Simulation summary

r²SCAN gives Sc2Au4ZnAl [R-3m] a V/N of 17.5 Å³/atom.
r²SCAN+rVV10 gives intermetallic SrY5Bi6 [C2/m] a ⟨V_Bader⟩(Sr) of 19.7 Å3, a ⟨V_Bader⟩(Y) of 17.8 Å3 and a ⟨V_Bader⟩(Bi) of 46.4 Å3.
r²SCAN+rVV10 gives Rb6IBr5 [C2/m] an electron band mass of 0.38 mₑ.
r²SCAN predicts that Ba5Ge3F [I4/mcm] has a Ba 5p orbital occupancy per atom of 6.0, a DOS-weighted average of E − E_F over occupied Ba 5p states of -13.85 eV, a Ge 4s orbital occupancy per atom of 1.7, a DOS-weighted average of E − E_F over occupied Ge 4s states of -7.20 eV, a Ge 4p orbital occupancy per atom of 3.9 and a DOS-weighted average of E − E_F over occupied Ge 4p states of -0.97 eV.